RPBE//rev-vdW-DF2 predicts that the surface reaction CH2NH2_ads → CH2_ads + NH2_ads over Ru(10-11) (remark: not checked against measurements) has a reaction energy (each species adsorbed separately) of -0.67 eV.
rev-vdW-DF2 on r²SCAN+rVV10 geometries gives the reaction Si-Si + H2O → Si-OH + H-Si of one molecule with one Si-Si bond in hydrogenated amorphous silicon carbide (SiC:H) with 42% H (modelled as Si40C44H60) (at one 2.41 Å bond picked as typical, with the attacked Si bonded to 3 C and 1 Si, and the leaving Si to 3 C and 1 Si at angles of 100°, 104° and 118° to the bond) (remark: the same calculation in r2SCAN+rVV10 missed its lab check on reaction energies; the glass is a bond-switching model) a reaction energy (from the free gas and the empty glass, negative if favourable) of -0.06 eV.
optB88-vdW//r²SCAN+rVV10 predicts that the reaction [C5H9N2]* + RuO4 → [C5H9N2]O2RuO2* at a full inhibitor layer of 1,3-dimethylimidazol-2-ylidene (bound by IMe + H* → C5H9N2*; 0.7 per nm²) on methylated amorphous SiO2 as a model for SiOCH, with 2.8 Si–CH3 nm⁻² and 1.4 OH nm⁻² (simulation cell cross-section 1.45 nm²) (remark: not checked against measurements; a product has no bond to the surface, and might desorb; one patch of a glass that a learned potential made; the slab may have a lower form) has a reaction energy (from the separated reactants to the adsorbed products) of -0.80 eV.
RPBE//rev-vdW-DF2 predicts that the reaction Ir(Cp)* + O* → Ir(cyclo[CCHCHCHCH])* + OH* on Ir(111) (remark: this method puts whole depositions too far uphill) has a reaction energy (each species adsorbed separately) of 1.60 eV.
rev-vdW-DF2 predicts that the reaction MoF2* + H* → MoF* + HF* on Mo(321) (remark: this method puts whole depositions too far uphill) has a reaction energy (each species adsorbed separately) of 1.47 eV.
RPBE//rev-vdW-DF2 gives the reaction CH3CH(CH3)NCCH3* → CH3CH(CH3)NCCH2* + H* on Ni/Si-terminated NiSi(111) (remark: not checked against measurements) a reaction energy (each species adsorbed separately) of 0.21 eV.
r²SCAN+rVV10//rev-vdW-DF2 gives the reaction TiBr* + H* → Ti* + HBr* on Si-terminated TiSi(210) (axes b < c < a) (remark: this method puts whole depositions too far uphill) a reaction energy (each species adsorbed separately) of 2.46 eV.
optB88-vdW//rev-vdW-DF2 predicts that the reaction cyclo[CH2CH2CHCHCH]* → CpH* + H* on Si-terminated MnP-type RhSi(011) (axes b < a < c) (remark: not checked against measurements) has a reaction energy (each species adsorbed separately) of -0.11 eV.
RPBE//rev-vdW-DF2 gives TaBr* + NH2* formation from Ta(NH2)Br* on the (10-11) plane of ε-TaN with a terminating N layer (remark: this method puts whole depositions too far uphill) a reaction energy (each species adsorbed separately) of -0.06 eV.
r²SCAN+rVV10 predicts that the reaction [C4H9S]* + Hf(MeCp)2Me2 → Me* + [C4H9S]Hf(MeCp)2Me (Hf(MeCp)2Me2 = dimethylbis(methylcyclopentadienyl)hafnium) at a full inhibitor layer of butanethiol (bound by BuSH + OH* → C4H9S* + H2O; 3.3 per nm²) on amorphous HfO2 with 6.7 OH/nm² (simulation cell cross-section 1.19 nm²) (remark: not checked against measurements; in the adsorbed product the ligand only bridges to the surface; one patch of a glass that a learned potential made) has a reaction energy (from the separated reactants to the adsorbed products) of 0.51 eV.
optB88-vdW//rev-vdW-DF2 gives the surface reaction TiI4(ads) + SiH3(ads) → TiI3(ads) + SiH3I(ads) on Si/Ti-terminated Ti5Si3(0001) (remark: this method puts whole depositions too far uphill; its magnetic state may differ from rev-vdW-DF2's; the program warned about an electronic state; an adsorbate has partly split) a reaction energy (each species adsorbed separately) of -0.64 eV.
HSE06-D3(BJ)//r²SCAN+rVV10 predicts that the reaction SiH2* → SiH* + H* (decomposition of an adsorbed fragment; the group's H moves to a surface Ge atom that is two bonds from its site) bridging the two atoms of one dimer (Ge and Ge) on otherwise clean Si(001)-(2×1) with a Ge top layer (periodic surface cell, 2.36 nm²) (remark: not checked against measurements; the path was followed in a higher electronic state) has a reaction energy of 0.58 eV.
rev-vdW-DF2 gives the reaction Al(C2H5)2(MeCp)* → Al(C2H5)2* + (MeCp)* on Al/Sc-terminated Al3Sc(111) (remark: this method puts whole depositions too far uphill) a reaction energy (each species adsorbed separately) of -0.93 eV.
optB88-vdW//r²SCAN+rVV10 gives the reaction O-H* + HfCl4 → O-HfCl3* + HCl on wurtzite CoO(0001) with 5.7 bridging OH per nm² (a model of native cobalt oxide) (simulation cell cross-section 1.40 nm²) (remark: not checked against measurements; other bonds change too; this method nearly closes the oxide's gap) a reaction energy (from the separated reactants to the adsorbed products) of -2.06 eV, a reaction energy (from the separated reactants to the separated products) of -1.65 eV and a desorption energy of the gaseous product of 0.41 eV.
RPBE//rev-vdW-DF2 predicts that the reaction cyclo[CH2CH2CH2CHCH]* → cyclo[CH2CH2CHCHCH]* + H* on Si-terminated NiSi2(111) (remark: not checked against measurements) has a reaction energy (each species adsorbed separately) of 0.33 eV.
r²SCAN+rVV10//rev-vdW-DF2 gives CH2C(O)CHC(CH2)O* → CH2C(O)CHC(CH)O* + H* on Rh(211) (remark: not checked against measurements; the slab's lower magnetic state isn't used) a reaction energy (each species adsorbed separately) of -0.18 eV.
optB88-vdW//rev-vdW-DF2 gives the reaction CH* + O* → OH* + C* on W(110) (remark: not checked against measurements) a reaction energy (each species adsorbed separately) of 1.44 eV.
r²SCAN+rVV10 predicts that the reaction Hf(NEtMe)4 → Hf(NEtMe)3* + NEtMe* (Hf(NEtMe)4 = tetrakis(ethylmethylamido)hafnium) on bare Cu(111) (1.48 nm² cell) (remark: not checked against measurements) has a reaction energy (from the separated reactants to the adsorbed products, with the surface annealed) of -2.09 eV.
r²SCAN+rVV10//rev-vdW-DF2 predicts that the reaction SiHN(C(CH3)(NCH3))(CH3)* → Me-amd* + SiH* on Si-terminated IrSi(011) (axes b < a < c) (Me-amd: N,N'-dimethylacetamidinate) (remark: not checked against measurements) has a reaction energy (each species adsorbed separately) of 0.44 eV.
RPBE//rev-vdW-DF2 gives the reaction CF2CCHC(CF2)O* → CFCCHC(CF2)O* + F* on Al-terminated θ-CuAl2(001) (remark: not checked against measurements) a reaction energy (each species adsorbed separately) of -1.94 eV.
HSE06-D3(BJ)//r²SCAN+rVV10 predicts that the etch step *Ga + *NH2 + HBr(g) → *Ga-Br + NH3(g) (HBr turning NH2 into NH3) on GaN(10-10), with one NH2 on each top Ga and one H on each top N (0.99 nm² cell) (remark: not checked against measurements) has a reaction energy (from the separated reactants to the separated products) of -1.20 eV and a reaction energy (from the separated reactants to the separated products, at the best site found) of -1.34 eV.
RPBE//r²SCAN+rVV10 gives the etch step (*Si)GeH(OH)2 → *SiH + Ge(OH)2(g) (Ge(OH)2 leaving) on Si(111), with one H on each top Si atom (1.15 nm² cell) (remark: not checked against measurements) a reaction energy (to the adsorbed products, before desorption) of 0.09 eV.
optB88-vdW//r²SCAN+rVV10 predicts that the reaction O-H* + HfCp2Me2 → O-Hf(C5H5)Me2* + CpH (HfCp2Me2 = bis(cyclopentadienyl)dimethylhafnium) on OH- and NH-terminated β-Si3N4(0001) (6.0 OH/nm², 6.0 NH/nm²) (simulation cell cross-section 1.50 nm²) (remark: not checked against measurements; the slab has a lower form) has a reaction energy (from the separated reactants to the adsorbed products) of -1.00 eV, a reaction energy (from the separated reactants to the separated products) of -0.58 eV and a desorption energy of the gaseous product of 0.42 eV.
optB88-vdW//rev-vdW-DF2 predicts that the Ru(CO)* ⟶ Ru* + CO* dissociation on the Al-terminated (100) facet of RuAl (remark: this method puts whole depositions too far uphill) has a reaction energy (each species adsorbed separately) of 1.35 eV.